When GeSb2Te4 in R-3m (+0.5% biaxial strain in the (0001) plane) is calculated with GGA-PBEsol, the strain energy is 0.350 meV/atom and the average in-plane stress (tensile positive) is 0.321 GPa.